formula & symmetry & system & theory & remark & electron affinity χ [eV] & observed \\
\hline
Hf2TiSnS8 & C2/m & sheet, 1 layer & MVS & - & 5.91 & - \\
ZrS$_{2}$Br$_{2}$ & - & antimony incorporated on the sulfur sublattice (site 1 of 2) in a sheet, dopant: Sb, 8.33% & HSE06 & doubtful & 4.81 & - \\
CdClI & P2$_{1}$/m & sheet, 1-layer-thick film & HSE06+D3 & - & 3.20 & - \\
Sb$_{4}$Se$_{3}$Te$_{3}$ & - & sheet & r²SCAN+D3(BJ) & doubtful & 4.56 & - \\
Cs$_{2}$NpBr$_{6}$ (111) surface & Fm-3m & 19.0-Å-thick slab & PBEsol & doubtful: the run may have ended in a false, metastable or unconverged electronic or spin state & 4.73 & - \\
WSSe & - & sheet & TASK & - & 3.62 & - \\
In$_{2}$ZrI$_{6}$ & R-3 & sheet, number of layers: 2 & HISS & - & 3.93 & - \\
Mg$_{2}$Cd$_{3}$S$_{5}$ (100) surface & Imm2 & 8.1-Å-thick slab & r²SCAN & - & 3.73 & - \\
CaMnCl4 & P2/m & freestanding sheet, 1 monolayer & rVV10 & - & 4.58 & - \\
CsAuTeSe$_{2}$ (001) surface & C2/c & 7.3-Å-thick slab & PBEsol+D3 & - & 3.11 & - \\
Ga$_{3}$AlN$_{4}$ (11-20) surface & R3m & 7.9-Å-thick slab & HSEsol+SOC & - & 3.49 & - \\
SrAuSbTe$_{3}$ (010) surface & P2$_{1}$/m & 8.8-Å-thick slab & mTASK & - & 3.04 & - \\
Ba$_{2}$AuP (110) surface & Fm-3m & 8.3-Å-thick slab & MS1 & - & 2.43 & - \\
In$_{2}$SnSe (110) surface & I-42d & 6.7-Å-thick slab & LDA & - & 4.50 & - \\
γ′-gallium selenide & R-3m & sheet, 1-layer-thick film & r²SCAN+rVV10 & - & 3.65 & GaSe (phase not stated): electron affinity 3.35 eV \\
bismuth pyrotitanate (110) surface & C2/m & 5.6-Å-thick slab & PBEsol & - & 4.38 & - \\